| formula | symmetry | system | functional | remark | result |
|---|---|---|---|---|---|
| HfO2 | Pca2_1, orthorhombic | Mg interstitial (Mg_i) | DD-RSH-CAM | - | d_NN(Mg–O) at q = +2 1.87 Å; d_NN(Mg–O) at q = 0 1.91 Å |
| vitreous Hf2Si2O5N2 | - | reaction Hf-N + NH3 → Hf-NH2 + H-N of one molecule with one Hf-N bond, for one representative 2.33 Å Hf–N bond, attacked Hf coordinated by 6 O and 1 N, leaving N by 1 Si and 3 Hf, at 90°, 101° and 114° to the breaking bond | rev-vdW-DF2 on r2SCAN+rVV10 geometries | barely checked against measurements; a learned potential made the glass; other bonds change too; probably about 0.2 eV too low, to judge by coupled cluster on molecules; the search is unsure in glasses with a metal; includes a lasting rearrangement of the glass | energy of the activated complex relative to the free gas and the bare glass 2.07 eV |
| gas-phase dissociative ionization e⁻ + IrMe(CO) → Ir(CO) + CH3⁺ + 2 e⁻ | - | - | r2SCAN-D4//ωB97X-D3(BJ) | not checked against measurements | E_th (thermochemical, 0 K) 12.51 eV |
| amorphous In-Ga oxide (In:Ga = 1:1) | - | Ga atom (neighbours O at 1.81, 1.82 and 1.83 Å; nearest metal Ga at 2.71 Å; 1.75 Å from the defect) at an O vacancy (charge +1; the missing O was bonded to 1 In and 2 Ga; nearest metals Ga at 1.7 Å, Ga at 1.7 Å, In at 2.6 Å, In at 3.6 Å and In at 3.9 Å) | LAK on r2SCAN geometries | a learned potential made the glass; this form is never the stable one in HSE06 | integrated s spin density within the atom's PAW sphere 0.032 electrons; p-electron spin moment of the atom within its PAW sphere 0.070 electrons; d contribution to the atomic spin moment inside the PAW sphere 0.017 electrons |
| the gas-phase dissociative ionization e⁻ + PO2F → PO2 + F⁺ + 2 e⁻ | - | - | r2SCAN-D4//ωB97X-D3(BJ) | not checked against measurements | E_th (thermochemical, 0 K) 22.55 eV |
| bare Ru(0001) slab | - | reaction Ru(dmbd)(CO)3 → Ru(dmbd)(CO)2* + CO* (Ru(dmbd)(CO)3 = tricarbonyl(2,3-dimethylbutadiene)ruthenium) at a full inhibitor layer of bis(dimethylamino)dimethylsilane (bound by SiMe2(NMe2)2 → SiC6H17N2* + ½ H2; 1.9 per nm²), less one molecule per cell,, surface cell area 1.57 nm², p = 10 Pa | transition-state theory on r2SCAN+rVV10 | not checked against measurements; with estimated vibrations | Arrhenius activation energy at 250 °C, relative to the adsorbed state 0.26 eV; log10 of the first-order pre-exponential factor for reaction of the adsorbed species in s⁻¹ at 250 °C 13.1; log k (base 10, k in s⁻¹) for the surface reaction from the adsorbed state at 250 °C 10.6; log10 of the back-reaction rate constant in s⁻¹ at 250 °C 10.6; log10 of the site-normalized forward reaction rate in s⁻¹ at 250 °C, treating the reaction as irreversible 4.1 |
| gaseous TaMe4 | - | name: tetramethyltantalum | binary-encounter-Bethe (BEB) theory on Hartree-Fock orbitals with an ωB97M-V threshold | not checked against measurements; Hartree-Fock's electronic state may differ from DFT's; a structure keeps a stray imaginary mode | total electron-impact ionization cross section Q_ion(50 eV) 16.9 Å²; total electron-impact ionization cross section Q_ion(70 eV) 17.7 Å²; total electron-impact ionization cross section Q_ion(100 eV) 17.0 Å²; total electron-impact ionization cross section Q_ion(200 eV) 13.2 Å²; total electron-impact ionization cross section Q_ion(500 eV) 7.66 Å²; total electron-impact ionization cross section Q_ion(1000 eV) 4.62 Å² |
| Sn at the Cu(111)/C-terminated 3C-SiC(-1-1-1) coincidence interface | - | one solute atom per 0.72 nm², with SiC strained -1.4% and -1.4% to fit a 13:9 surface-cell match at 13.9° rotation | r2SCAN meta-GGA | not checked against measurements; an idealized interface, with no sites tried inside the SiC | segregation energy at the most stable site, relative to a substitutional site in bulk Cu (negative = favorable segregation) -0.30 eV |
| a-SiO2 (4.1 OH/nm²) | - | reaction O-H* + RuCpEt(CO)2 → O-RuEt(CO)2* + CpH (RuCpEt(CO)2 = dicarbonyl(cyclopentadienyl)(ethyl)ruthenium), lateral cell area: 1.45 nm² | r2SCAN+rVV10 | one patch of a glass that a learned potential made; the reference surface relaxed to a lower form; the slab has a lower form | length of the Ru-O bond created by the reaction, measured in the product 2.01 Å |
| activated complex in the gas-phase addition reaction between WOCl4 and BCl3 that gives W(BCl2O)Cl5 | - | 2-step reaction in the singlet state, step 1 | ωB97X-D3(BJ) | - | magnitude of the imaginary wavenumber 213 cm-1; net charge of the first reactant fragment from Hirshfeld population analysis -0.04 e |
| H interstitial near the Si3N4–Si(001) interface | - | amorphous Si3N4 layer, 4.3 Å away from interface 2, bonded to 1 nitrogen when the charge is +1 and to 1 silicon when it is -1 | HISS | one site in one model; the same calculation in HSE06 missed its lab check | U_eff = E(q+1) + E(q−1) − 2E(q) at q = 0 -3.76 eV |
| C2H5* → CH3CH* + H* on the Sc/Si-terminated ScSi(010) surface (lattice constants c < a < b) | - | - | r2SCAN+rVV10//rev-vdW-DF2 | the same calculation in rev-vdW-DF2 missed its lab check | intrinsic activation energy of the surface step, from the adsorbed reactant 1.79 eV |
| Si0.5Ge0.5(100)-(2×1) surface, each dimer atom capped by one H | - | etch step (*Ge)2(*GeH)SiH + HCl(g) → (*Ge)2SiHCl + *GeH2 (HCl breaking the Si-Ge dimer bond), initial Si site coordination: 1 H at 1.49 Å + 3 Ge at 2.38/2.39/2.44 Å, A_cell = 1.22 nm² | rev-vdW-DF2//r2SCAN+rVV10 | not checked against measurements; one random arrangement of the alloy | adsorption energy before reaction (negative if bound) -0.12 eV; E(product) − E(separated reactants) -0.77 eV |
| an N dangling bond (backed by two Si) near the interface of Si4O5N2 on Si(001) | - | 4.6 Å into the amorphous Si4O5N2 from interface 2, total charge 0, reaction: N• + H2 → N-H + H | HISS | one path at one site in one model; not checked against measurements | backward barrier 0.91 eV |
| PbTiO3 (4H) | - | stress-free, space group Cmc21 | r2SCAN+rVV10 | not checked against measurements; functionals give different forms of the 4H hexagonal cell; the 4H hexagonal cell's phonons weren't tested | smallest unit-cell parameter 5.532 Å; intermediate unit-cell length 5.807 Å; length of the longest cell axis 9.620 Å; V/Z 67.93 Å3; maximum atomic displacement from ideal positions 0.86 Å |
| a-InGaZnO (In:Ga:Zn = 3:1:2) | - | O atom (neighbours Zn at 1.98 Å (which has 4 O), In at 2.14 Å (6 O), In at 2.23 Å (6 O), In at 2.24 Å (6 O)), pristine structure from quench run 2, 1 eV line broadening, absolute energy scale set by the measured peak of ZnO | LAK with a full core hole on r2SCAN geometries | such values missed their lab check; a learned potential made the glass | leading-edge position of the O K-edge XAS at σ_abs = 0.25 Mb 531.71 eV; absorption-weighted mean photon energy ⟨E⟩ at the O K edge from 528 to 548 eV 538.34 eV; location of the 1st of 4 maxima in the O K-edge absorption cross-section 533.3 eV; hν at the 2nd of 4 O K-edge absorption maxima 536.7 eV; photon energy at the 3rd of 4 O K-edge absorption maxima 540.2 eV; energy of the 4th of 4 peaks in the oxygen K-edge X-ray absorption spectrum 545.3 eV |
| AlH2(dmap) adsorbed on Al/Ni-terminated NiAl(110) | - | dmap: 1-dimethylamino-2-propoxide | optB88-vdW//rev-vdW-DF2 | the same calculation in rev-vdW-DF2 missed its lab check | ΔE_ads (negative for stable adsorption) -2.17 eV; formation energy w.r.t. Al(s) + CH4(g) + H2O(g) + NH3(g) + H2(g) 1.28 eV |
| amorphous-phase Ga2O3 | - | O atom (bonded to 3 Ga at 1.83 to 2.00 Å), melt-quench model no. 4, without defects | r2SCAN meta-GGA | such values missed their lab check; a learned potential made the glass | NQCC C_Q for ¹⁷O 6.13 MHz; EFG asymmetry parameter η 0.45 |
| supported Pt_2 cluster on bare AlN(10-10) | - | lowest in energy among the flat-lying isomers | r2SCAN+rVV10 | - | minimum intra-cluster Pt-Pt bond length 2.52 Å; minimum distance to surface N atoms 2.09 Å; Σq_Bader over the cluster atoms -0.74 e; cluster-projected net spin moment, Hirshfeld scheme 1.6 μB; cluster/support interaction energy with the isolated cluster kept at its adsorbed geometry (positive for attraction) 5.78 eV |
| F-atom loss on electron ionization of gaseous BHF2 (products: BHF⁺ + F + 2 e⁻) | - | - | r2SCAN-D4//ωB97X-D3(BJ) | not checked against measurements | E_th (thermochemical, 0 K) 15.41 eV |
| gaseous MnBr(CO)3 | - | name: bromotricarbonylmanganese | ωB97M-V//ωB97X-D3(BJ) | - | rms radius of the anion orbital holding the extra electron after geometry relaxation 1.6 Å |
| ZrSi | Cmcm | Si on Zr's site paired with one Zr vacancy | RPBE + transition-state theory with r2SCAN vibrations | the same calculation in r2SCAN missed its lab check on diffusion in compounds; a lower path may exist | log10(D_defect,c / cm² s⁻¹) at 300 °C -24.9 |
| SiClOCH3* → CH3O* + SiCl* on Si-terminated NbSi2(10-12) | - | - | rev-vdW-DF2 | not checked against measurements | reaction energy relative to isolated adsorbed species, without coadsorbate interactions -0.59 eV |
| CuAu-type InGaAs2 | - | As-on-Ga antisite defect (AsGa), ordered phase of the alloy, minimum-energy defect configuration at each q | HSE06 hybrid DFT | not checked against measurements | P_min (q = 0), lowest principal value of the elastic dipole tensor P_ij (P > 0 for expansion) 3.7 eV; middle principal value of the elastic dipole tensor P_ij at q = 0 (positive = expands the crystal) 5.1 eV; largest principal value of the elastic dipole tensor in charge state 0 (positive for lattice expansion) 5.1 eV |